{"formula": "Mg-doped tetragonal (P42/nmc) HfO2 with Mg on 3.12% of cation sites and compensating vacancies on 1.56% of O sites", "case": "epitaxial constraint: polar phase (111), biaxial strain +1%, orientation of lowest energy for this phase, 1 SQS, Hf31MgO63", "xc": "r2SCAN+rVV10", "remark": "the tetragonal cell is distorted, and is tetragonal only on average", "average AIM (Bader) charge of Mg [e]": 1.77, "average AIM (Bader) charge of Hf [e]": 2.73, "average AIM (Bader) charge of O [e]": -1.37}